DFT results

## Ag3Br2Cl2 (P-1, triclinic), (110) slab, 9.2 Å thick layer
DFT-PBEsol results
theoretical Eg: 0.0 eV